Simulation summary

Calculations on the elementary step cyclo[C(CH(CH₂)(CH₃))CHCC(CH₃)(O)CHCH]* -> cyclo[C(CH(CH₂)₂)CHCC(CH₃)(O)CHCH]* + H* on the Ru(10-15) surface with optB88-vdW//rev-vdW-DF2 (remark: the same calculation in rev-vdW-DF2 missed its lab check) yield an intrinsic activation energy of the surface step, from the adsorbed reactant of 0.91 eV. Calculations on SiHF₃(a) → SiF₃(a) + H(a) on the Mo(321) facet with rev-vdW-DF2 (remark: this method missed its lab check; the path may rise further; it probably has a faster way to split; only an estimate, as no saddle converged) yield an intrinsic activation energy of the surface step, from the adsorbed reactant of 0.19 eV and an apparent activation energy relative to the gas-phase reactant of -0.18 eV. With rev-vdW-DF2, we obtain for the reaction cyclo[CCHCHCHCHCH]* → CHCHCHCHCHC* on Si-terminated tetragonal MoSi2(112) (remark: this method missed its lab check; the surface itself rearranges; a much lower path may exist) an intrinsic activation energy of the surface step, from the adsorbed reactant of 2.30 eV. Calculations on the CF₃C(O)₂CHC(CF₃)O* fragmentation step giving CHC(CF₃)O* + CF₃C(O)O* on an Rh(111) slab with RPBE//rev-vdW-DF2 yield an intrinsic activation energy of the surface step, from the adsorbed reactant of 0.04 eV. Calculations on the reaction IrO(Cp)* → IrO* + (Cp)* on Ir(111) with optB88-vdW//rev-vdW-DF2 (remark: the same calculation in rev-vdW-DF2 missed its lab check) yield an intrinsic activation energy of the surface step, from the adsorbed reactant of 0.52 eV.